Computed values

- Ta2CN (space group P4/nmm), +3% biaxial strain in the (100) plane: SevenNet-0 (machine-learned potential) E_strain 20.75 meV atom⁻¹, avg. in-plane stress (+ = tension) 9.745 GPa